Calculated properties

* MnCo3Al2 (P4/mmm): r2SCAN K_0 184 GPa
* MgBe3NOF9 (#158): r2SCAN+rVV10 K_0 58 GPa
* KBiTiVO6 (#28): r2SCAN K_0 64 GPa
* Nb3BN (#148): r2SCAN K_0 247 GPa
* GdAuO3 (#62): r2SCAN K_0 83 GPa
* monoclinic Lu2O3: r2SCAN K_0 171 GPa; vs experiment: Lu2O3 (Mn2O3 type, Ia-3): bulk modulus 138.96 GPa (polycrystal, 293 K, isothermal, 96% dense, resonance)
* RbMnHfF7 (#63): r2SCAN+U K_0 68 GPa
* Ca4YN3 (R-3m): r2SCAN K_0 48 GPa